DFT results

r2SCAN+D3(BJ) predicts that WMoSe2Te2 in C2/m has a directional harmonic mean hole mass ⟨1/m$_h$*⟩⁻¹ of 1.082 mₑ. OFR2 gives HfLi$_2$K$_2$Se$_4$ in C2/m, monoclinic (remark: doubtful) a directional harmonic mean hole mass ⟨1/m$_h$*⟩⁻¹ of 0.592 mₑ. HISS gives YCaAsS in R3m, rhombohedral a directional harmonic mean hole mass ⟨1/m$_h$*⟩⁻¹ of 0.401 mₑ, a modulus of rigidity (Hill average) of 47.51 GPa, a modulus of elasticity (Hill average) of 115.3 GPa, a c$_{11}$ of 132.1 GPa, a c$_{12}$ of 35.15 GPa and a c$_{13}$ of 38.17 GPa. GGA-PBEsol gives Sn$_2$GeN$_4$ in Imma, orthorhombic a directional harmonic mean hole mass ⟨1/m$_h$*⟩⁻¹ of 0.829 mₑ, a modulus of rigidity (Hill average) of 107.4 GPa, a modulus of elasticity (Hill average) of 270.8 GPa, a maximum phonon frequency at Γ (simulation cell) of 762.9 cm^-1, an isotropic Poisson ratio (VRH) of 0.261 and an estimated Vickers hardness (empirical correlation) of 16.21 GPa. r²SCAN gives LiNaTe in P4/nmm, tetragonal (remark: doubtful) a directional harmonic mean hole mass ⟨1/m$_h$*⟩⁻¹ of 0.534 mₑ. GGA-PBEsol predicts that Sr$_5$BaS$_2$Te$_2$Se$_2$ in Pm, monoclinic has a directional harmonic mean hole mass ⟨1/m$_h$*⟩⁻¹ of 0.408 mₑ, a modulus of rigidity (Hill average) of 26.09 GPa, a modulus of elasticity (Hill average) of 65.04 GPa, a maximum phonon frequency at Γ (simulation cell) of 221.1 cm^-1, an E$_{mix}$ (ref. Ba$_3$STeSe and Sr$_3$STeSe, both P2/m) of 10.26 meV atom⁻¹ and an isotropic Poisson ratio (VRH) of 0.246. rVV10 gives a sheet of PoSbBr in P3m1 (2 layers) (remark: doubtful: the gap is so narrow that the bands may be inverted) a directional harmonic mean hole mass ⟨1/m$_h$*⟩⁻¹ of 0.848 mₑ. vdW-DF-C09 predicts that Hf3Zr2S6Se4 in Cm has a directional harmonic mean hole mass ⟨1/m$_h$*⟩⁻¹ of 0.625 mₑ. r²SCAN gives MoKCs$_2$Br$_6$ in Fm-3m, cubic a directional harmonic mean hole mass ⟨1/m$_h$*⟩⁻¹ of 2.811 mₑ and a largest atomic spin magnetic moment of 2.516 μB. r²SCAN gives NbMgCaN$_3$ in C2, monoclinic a directional harmonic mean hole mass ⟨1/m$_h$*⟩⁻¹ of 0.617 mₑ. HSE predicts that ordered ZnAs$_{1.25}$P$_{0.75}$ in P1, triclinic (remark: doubtful) has a directional harmonic mean hole mass ⟨1/m$_h$*⟩⁻¹ of 0.645 mₑ. SG4 predicts that CdZn$_2$BeSeTe$_3$ in Cm, monoclinic has a directional harmonic mean hole mass ⟨1/m$_h$*⟩⁻¹ of 0.284 mₑ and an E$_{mix}$ (ref. BeZn$_3$SeTe$_3$ and BeCd$_3$SeTe$_3$, both Cm) of 10.68 meV atom⁻¹. r2SCAN+rVV10 predicts that ReLi$_2$I$_6$ in P-31m, trigonal (remark: not the ground state) has a directional harmonic mean hole mass ⟨1/m$_h$*⟩⁻¹ of 1.190 mₑ and a largest atomic spin magnetic moment of 2.309 μB. r²SCAN gives V$_2$TiBaO$_8$ in P-3m1, trigonal (remark: doubtful) a directional harmonic mean hole mass ⟨1/m$_h$*⟩⁻¹ of 2.172 mₑ. r²SCAN gives Ba$_3$As$_2$S$_8$ in P-3m1, trigonal (remark: doubtful) a directional harmonic mean hole mass ⟨1/m$_h$*⟩⁻¹ of 0.777 mₑ. SG4 predicts that Lu$_2$S$_2$Te in Immm, orthorhombic has a directional harmonic mean hole mass ⟨1/m$_h$*⟩⁻¹ of 0.304 mₑ. GGA-PBEsol predicts that AgLi$_2$AsSe$_4$ in I-42m, tetragonal has a directional harmonic mean hole mass ⟨1/m$_h$*⟩⁻¹ of 1.218 mₑ, a modulus of rigidity (Hill average) of 8.43 GPa, a modulus of elasticity (Hill average) of 23.44 GPa, a c$_{11}$ of 48.47 GPa, a c$_{12}$ of 37.81 GPa and a c$_{13}$ of 30.03 GPa. mTASK predicts that a sheet of Sn$_2$ZrS$_6$ in P-31m, trigonal (1 layer) (remark: doubtful) has a directional harmonic mean hole mass ⟨1/m$_h$*⟩⁻¹ of 0.578 mₑ. WC predicts that ZnLi$_2$SiSeSTe$_2$ in P1, triclinic (remark: doubtful) has a directional harmonic mean hole mass ⟨1/m$_h$*⟩⁻¹ of 0.811 mₑ. r2SCAN+SOC predicts that ZnHg$_4$CdS$_6$ in Cm, monoclinic has a directional harmonic mean hole mass ⟨1/m$_h$*⟩⁻¹ of 0.180 mₑ. HSE12s gives PbRaTeO$_6$ in P312, trigonal (remark: doubtful) a directional harmonic mean hole mass ⟨1/m$_h$*⟩⁻¹ of 3.139 mₑ. LAK predicts that ordered Ge$_{0.5}$Si$_{0.5}$O$_2$ in Pmmm, orthorhombic has a directional harmonic mean hole mass ⟨1/m$_h$*⟩⁻¹ of 1.335 mₑ. rMGGAC predicts that a sheet of CrS2 in R3m (2 layers) has a directional harmonic mean hole mass ⟨1/m$_h$*⟩⁻¹ of 2.277 mₑ. revTPSS gives a sheet of beta-tellurium monoiodide (1 layer) a directional harmonic mean hole mass ⟨1/m$_h$*⟩⁻¹ of 0.611 mₑ.